DFT results

crystal  system  theory  remark  mean distance from C to 2 C neighbours (for the defect's C) [Å]
cubic diamond (carbon)  complex formed by Sn on a lattice site and a C self-interstitial (Sn_{C}–C_{i}), charge -1, Cs symmetry  HSE06 at r²SCAN's lattice  the defect has a further local mode, which wasn't calculated  1.350